formula & method & d$_{min}$(Zr-Zr) [Å] \\
\hline
(32$\bar{5}$1) twin boundary in hexagonal close-packed zirconium & r2SCAN & 2.80 \\